HfZr₃CN₃ (space group Pm3̄m)
functional: PBEsol
DOS within ~0.4 eV of E_F: 0.302 states/eV per atom

MnCu3Al6 (space group P3m1), (11-20) surface, 8.2 Å film
functional: HSE06
remark: doubtful
spin polarization near the Fermi level: -28.56 %

NbZn₂Ga (space group P4/mmm), neutral missing gallium atom, 32-atom cell, from the pure elements
functional: r2SCAN
remark: doubtful
ΔE_f: 2.07 eV

Ti₂AlC (space group R3m), neutral aluminum-on-titanium antisite defect (site 1 of 2), 64-atom cell
functional: PBEsol
DOS within ~0.4 eV of E_F: 0.439 states/eV per atom

LiIrF₆ (space group R3̄), neutral missing iridium atom, 32-atom cell, from the pure elements
functional: PBEsol
remark: doubtful
ΔE_f: 13.07 eV

In₂Ga₂PAs₃ (space group Pm), magnesium replacing gallium (next to 3 As and 1 P), 25% Mg
functional: HSE06
calculated largest E_g near the Fermi energy: 0.892 eV
calculated E_gap (HOMO-LUMO): 0.000 eV

(010)-oriented MoBiO₄ surface (space group Pnc2), 8.1 Å film
functional: PBEsol
remark: doubtful
surface energy: 0.27 J m-2

(100)-oriented ScCoBN surface (space group P4/nmm), 8.2 Å film
functional: PBEsol
DOS within ~0.2 eV of E_F: 0.468 states/eV per atom

MgLaCuP2 (space group P3m1)
functional: mBEEF
calculated E_g: 0.95 eV

Zn₄CdIn₃Ga₄ (space group I4mm)
functional: r2SCAN+D3(BJ)-ATM
DOS within ~0.4 eV of E_F: 0.364 states/eV per atom

RbNaZnS₂ (space group C2/c), neutral missing sulfur atom, 30-atom cell, from the pure elements
functional: r2SCAN
ΔE_f: 3.93 eV

Nb₅Au (space group Cmmm)
functional: HSE06
DOS within ~0.4 eV of E_F: 0.725 states/eV per atom